Crystal & Symmetry & Case & Method & Remark & Result \\
\hline
S3SeW2 & - & ultrathin sheet, +1% uniaxial strain along a shortest lattice vector & Stillinger-Weber (force field) & - & energy relative to the unstrained cell 1.057 meV/atom; uniaxial stress, positive in tension 1.179 N/m \\
HgSeTeZn & No. 25 & - & Stillinger-Weber (force field) & without LO-TO splitting & top optical phonon 302 cm⁻¹ \\
AsGa6P5 & No. 156 & - & HSE06@PBE & - & calculated band gap 1.68 eV \\
Ge3Si3N8 & Imm2 & +0.75% uniaxial strain along [100] & DFT (PBE) & - & volume 9.4 Å³ per atom \\